{"formula": "Co_3 on β-Si3N4(10-10) (4.5 NH2 nm⁻² and 4.5 NH nm⁻²)", "case": "minimum-energy surface-parallel geometry", "xc": "r2SCAN+rVV10", "remark": "may include a change of the surface itself; an atom lies within the surface; the flat form isn't level", "shortest Co-Co bond length in the cluster [Å]": 2.26, "minimum distance to surface N atoms [Å]": 2.01, "cluster charge by Bader (QTAIM) partitioning [e]": 0.33, "total Hirshfeld spin moment of the cluster [Bohr magnetons]": 5.1, "energy to detach the cluster from the support with its shape held frozen (positive if bound) [eV]": 2.93}
{"formula": "A-lanthanum(III) oxide", "case": "Ge substitutional on La adjacent to a Si substitutional on La, charge +1, spin 1/2, about C1 symmetry, nucleus: O with 1 Si at 1.67 Å and 2 La at 2.42 to 2.43 Å, 2.77 Å from the atom with the most spin", "xc": "PBEsol on HSE06 geometries", "remark": "this charge is never the stable one", "¹⁷O isotropic hyperfine coupling constant [MHz]": -33.7, "axial component of the ¹⁷O hyperfine tensor, (A∥ − A_iso)/2 [MHz]": -6.43, "nuclear quadrupole coupling constant of ¹⁷O [MHz]": -1.99, "spin density integrated over the atom's Voronoi cell [electrons]": 0.054}
{"formula": "SiO2/Si0.75Ge0.25(110) strained to Si", "case": "Si atom (bonded to 4 O at 1.58 to 1.76 Å; 2.4 Å from the defect's centre; 6.0 Å into the amorphous SiO2 from the other interface) at interstitial H (charge +1; 4.9 Å into the amorphous SiO2 from the interface) in a stack", "xc": "DFT-HSE06", "remark": "one small model of the interface", "ground-state intrinsic atomic orbital (IAO) charge on the silicon atom [e]": 1.86}
{"formula": "CO* on Si-terminated IrSi(011) (b < a < c) at a preadsorbed Cl coverage of 2.5 nm⁻²", "case": "A = 1.57 nm²", "xc": "optB88-vdW//rev-vdW-DF2", "remark": "the same calculation in rev-vdW-DF2 missed its lab check on clean surfaces", "adsorption energy E_ads (negative = bound) [eV]": -1.46, "E_ads − E_ads(clean surface), positive if weaker [eV]": -0.02}